Calculated properties

compound; system; method; remark; quadrupole coupling eQVzz/h of ³³S [MHz]; net spin on the atom (in its Voronoi cell) [electrons]
baddeleyite-type HfO2; S_O-H_i, charge 0, spin 1/2, on the O site with 3 Hf at a mean 2.08 Å, about C1 symmetry, nucleus: S with 1 H at 1.84 Å and 3 Hf at 2.39 to 2.57 Å, part of the defect, 1.84 Å from the atom with the most spin; PBEsol on HSE06 geometries; this charge is never the stable one; -19.6; 0.288